## one NH₃ molecule on free-standing monolayer h-BN with a 13-atom hole of the three rings about one B, singly H-terminated at all 9 rim atoms
HSE06-D3(BJ) on r2SCAN+rVV10 geometries results
remark: r2SCAN+rVV10 missed its lab check on the few such cases measured
physisorption energy (negative if bound): -0.310 eV

## clean InSb (110) facet, reaction P2(g) → P2* (adsorption of a growth species), 1.80 nm² surface cell
r2SCAN+rVV10 results
remark: not checked against measurements
E_ads (negative for exothermic adsorption): -1.06 eV